First-principles data

Calculations on an isolated pair of neutral Nb and Mo atoms (lowest electronic state found, classical scattering by the repulsive part of the potential, by centre-of-mass energy) with scalar-relativistic PBE0 (remark: not checked against measurements) yield a σ_MT(E = 100 eV) of 4.36 Å², a σ_MT(E = 300 eV) of 2.97 Å², a σ_MT(E = 1000 eV) of 1.72 Å² and a σ_MT(E = 3000 eV) of 0.904 Å².
Calculations on ZrCl4 adsorbed on a full inhibitor layer of aniline (bound by aniline → C6H6N* + ½ H2; 2.0 per nm²) on bare (110) face of tungsten (lateral cell area: 1.48 nm²) with r²SCAN+rVV10 (remark: the reference layer relaxed to a lower form) yield a shortest Zr–W distance between the molecule and the surface (Zr in the molecule, W in the surface) of 3.06 angstrom, a shortest Cl–W distance between the molecule and the surface (Cl in the molecule, W in the surface) of 2.49 angstrom, a nearest-neighbour distance from the molecule's Zr to inhibitor N of 1.99 angstrom, a Zr height of the precursor above the pristine layer's top heavy atom of 0.5 angstrom and a Bader net charge of the adsorbate of -0.56 e.